First-principles data

compound	symmetry	case	method	result
RuMg₂H₆	Fm3̄m, cubic	uniaxial ε_[111] = +2%, ε⊥ = 0	MACE-MPA-0 (machine-learned potential)	E_strain 1.598 meV/atom; uniaxial normal stress (compression negative) 3.066 GPa
Pb7SnS6Se2	P2/m	+3% biaxial strain in the (100) plane	MACE-MPA-0 (machine-learned potential)	E_strain 12.45 meV/atom; average in-plane stress (σxx + σyy)/2 (tensile > 0) 2.331 GPa